Simulation summary

r2SCAN gives La5Ru2Ga [I4/mcm] an optical absorption per unit volume of a small spherical particle in water between 400 and 700 nm of 14 μm²/μm³ and an optical absorption per unit volume of a small spherical particle in water between 700 and 1350 nm of 3.7 μm²/μm³.
r2SCAN+rVV10 predicts that La₄Sb₃Te [I4/mmm, No. 139] has an optical absorption per unit volume of a small spherical particle in water between 400 and 700 nm of 11 μm²/μm³ and an optical absorption per unit volume of a small spherical particle in water between 700 and 1350 nm of 3.2 μm²/μm³.
r2SCAN gives HfNb₂Al [P2₁/m, No. 11] an optical absorption per unit volume of a small spherical particle in water between 400 and 700 nm of 15 μm²/μm³ and an optical absorption per unit volume of a small spherical particle in water between 700 and 1350 nm of 4.4 μm²/μm³.
r2SCAN gives Pd4PtZn3 [Pmmm] an optical absorption per unit volume of a small spherical particle in water between 400 and 700 nm of 18 μm²/μm³ and an optical absorption per unit volume of a small spherical particle in water between 700 and 1350 nm of 4.8 μm²/μm³.
r2SCAN+rVV10 gives Y₅Ge₂Bi₂ [Cmce, No. 64] an optical absorption per unit volume of a small spherical particle in water between 400 and 700 nm of 14 μm²/μm³ and an optical absorption per unit volume of a small spherical particle in water between 700 and 1350 nm of 5.4 μm²/μm³.
r2SCAN gives ScAuZn₂ [Fm3̄m, No. 225] an optical absorption per unit volume of a small spherical particle in water between 400 and 700 nm of 19 μm²/μm³ and an optical absorption per unit volume of a small spherical particle in water between 700 and 1350 nm of 7.0 μm²/μm³.
r2SCAN predicts that Hf₄CrZn₃ [P4/mmm, No. 123] has an optical absorption per unit volume of a small spherical particle in water between 400 and 700 nm of 12 μm²/μm³ and an optical absorption per unit volume of a small spherical particle in water between 700 and 1350 nm of 4.4 μm²/μm³.
r2SCAN predicts that ScPdAgIn [F-43m] has an optical absorption per unit volume of a small spherical particle in water between 400 and 700 nm of 21 μm²/μm³ and an optical absorption per unit volume of a small spherical particle in water between 700 and 1350 nm of 5.7 μm²/μm³.